Simulation summary

At the PBEsol ΔSCF on r²SCAN+rVV10 geometries level, a surface W atom (bonded to 10 W, and to C and Ru of the adsorbate; 0.1 Å above the adsorbate-free surface's top heavy atom) beside the adsorbed product of the step Ru(dmbd)(CO)3 → Ru(dmbd)(CO)2* + CO* (dmbd = 2,3-dimethylbutadiene) on pristine W(110) (θ = 0.88 nm⁻²) (remark: its lab check passed, but had no case like this; the product may have lower forms) shows a core-level W 4f7/2 binding energy (from the Fermi level, calibrated to one measured line) of 31.25 eV and a core-level W 4f7/2 binding-energy shift (relative to the substrate's own line) of -0.14 eV.
At the r²SCAN+rVV10 level, Sc substituting for Al at the coincidence interface of Al3Sc(111) with two sheets of graphene (area per antisite: 0.87 nm², matched surface cells: 3:16, rotation: 30°, graphene strain: 1.8% and 1.8%) (remark: not checked against measurements; an idealized interface, with no sites tried inside the graphene; the antisite atom relaxes over 1 Å off that site) shows a segregation energy from a substitutional site in bulk Al3Sc (negative if bound) (most stable site) of -1.20 eV.
At the transition-state theory on rev-vdW-DF2//r²SCAN+rVV10 level, the reaction Ge2H6(g) → GeH3* + GeH3* (dissociative adsorption; the two halves go to facing atoms of two dimer rows) at whichever two nearby dimer atoms give the lowest path (bare Si and bare Si) on clean Si(001)-2×1 with +3.0% in-plane biaxial strain (2.51 nm² simulation cell) (remark: r2SCAN+rVV10 missed its lab check on barriers; the path was followed in a higher electronic state) shows a log10 of the rate constant of crossing the barrier in s⁻¹ (from the adsorbed state, 800 °C) of 10.0 and a log10 of the rate constant of crossing the barrier in s⁻¹ (from the adsorbed state, 1000 °C) of 10.4.
At the B2GP-PLYP-D3(BJ)//ωB97X-D3(BJ) level, the gas-phase ion-pair formation e⁻ + InEt2 → InEt⁺ + C2H5⁻ + e⁻ (remark: not checked against measurements) shows a thermochemical threshold energy at 0 K of 8.06 eV.
According to RPBE//rev-vdW-DF2, CCHCHCCCO* → CCHCHCC* + CO* on Mo(111) (remark: the barrier may be too low, as DFT didn't follow the whole path) has an activation barrier from the adsorbed reactant of 0.62 eV.
According to HSE06, C on Al's site in α-AlF3 [R-3c] (remark: a charge may not be stable; the host's gap may be too narrow; this method missed its lab check) has a transition level above valence band (+1/0) of 6.29 eV, a transition level below conduction band (+1/0) of 4.24 eV, a transition level above valence band (0/-1) of 6.40 eV and a transition level below conduction band (0/-1) of 4.13 eV.
According to PBEsol, Cu diffusion within the Σ5 symmetric tilt grain boundary with (210) boundary plane and [001] tilt axis in fcc Al (remark: the same calculation in r2SCAN missed its lab check) has a segregation energy from its most stable site in bulk Al (negative if bound) of -0.61 eV.
According to r²SCAN-D4//ωB97X-D3(BJ), the gas-phase silylation Ir(acac)(CO)2 + Si2H6 → Ir(SiH3)(CO)2 + SiH3OC(CH3)(CHC(CH3)(O)) (acac: acetylacetonate) (remark: not checked against measurements) has a reaction enthalpy at 298 K of 102.2 kJ/mol.
At the HSE06 on r²SCAN geometries level, an O atom (bonded to 1 In and 2 Ga; 2.12 Å from the defect) at interstitial H (charge +1; as a hydroxyl; nearest metals Zn at 2.4 Å, In at 2.5 Å, In at 2.8 Å, Ga at 2.9 Å and Zn at 2.9 Å) in amorphous oxide with a metal composition of In:Ga:Zn = 1:3:2 (remark: such values missed their lab check; a learned potential made the glass) shows a quadrupole coupling C_Q of ¹⁷O of 4.56 MHz.
At the r²SCAN ΔSCF on r²SCAN+rVV10 geometries level, an O atom (bonded to H and C; donating an H bond to O) of intact adsorbed HCOOH on monoclinic HfO2(-111) hydroxylated to 2.3 bridged and 2.3 terminal OH groups/nm² (θ = 0.76 nm⁻²) (remark: not checked against measurements; at best metastable, as a reacted form is lower) shows a core-level O 1s binding-energy shift (relative to O bonded to H and C in gaseous HCOOH) of -1.75 eV, an initial-state part of the O 1s shift (relative to O bonded to H and C in gaseous HCOOH) of 0.08 eV and a final-state (screening) part of the O 1s shift (relative to O bonded to H and C in gaseous HCOOH) of -1.83 eV.
According to r²SCAN on r²SCAN+rVV10 geometries, intact adsorbed AlMe3 on bare TiN(100) (coverage 0.86 per nm²) has a work function with the adsorbate of 3.03 eV.
At the PBEsol level, Ir_5 adsorbed on pristine β-Mo2N(001) (adsorption only, no surface reaction) (remark: the same calculation in r2SCAN+rVV10 missed its lab check; rests on an intact structure that is metastable against reacting with the surface) shows an energy of the heaped or upright form less the flat-lying form of 0.35 eV.
According to r²SCAN+rVV10, Cl on S's site in free-standing monolayer WS2 (2H) under 4% biaxial tension (remark: depends on the cell's size; a lower bound, as the guest's own compounds aren't counted; not checked against measurements) has a formation energy when neutral (W-rich, with Cl from Cl2 gas) of -0.06 eV and a formation energy when neutral (S-rich, with Cl from Cl2 gas) of 1.13 eV.
At the LAK ΔSCF on r²SCAN geometries level, an In atom (neighbours O at 2.00, 2.07, 2.09 and 2.16 Å; nearest metal Zn at 3.13 Å; 2.24 Å from the defect) at an O vacancy (charge +2; the missing O was bonded to 2 In and 1 Zn; nearest metals Zn at 2.1 Å, In at 2.2 Å, In at 2.4 Å, Ga at 3.1 Å and Ga at 3.4 Å) in a-InGaZnO4 (remark: not checked against measurements; a learned potential made the glass; without the cell's charged background, about 0.2 eV higher per unit of positive charge) shows a core-level In 3d binding-energy shift (relative to its element's mean in the defect-free film) of 0.39 eV.
According to r²SCAN+rVV10//rev-vdW-DF2, the surface reaction CH3CHC(O)CCHCHC_ads → CH3CC(O)CCHCHC_ads + H_ads on single-crystal Ir(111) (remark: the same calculation in rev-vdW-DF2 missed its lab check) has an activation barrier from the adsorbed reactant of 0.55 eV.
According to HSE06, oxygen vacancy in 1:3:6 amorphous In-Ga-Zn oxide (In:Ga:Zn cation ratio) (simulation cell of 154 atoms, sample ID 6, Fermi level at the conduction band bottom, energies vs. ½O2) (remark: a learned potential made the glass; not checked against measurements; corrected for the glass's own relaxation) has a lowest formation energy plus long-range migration barrier (charge +2) of 3.70 eV.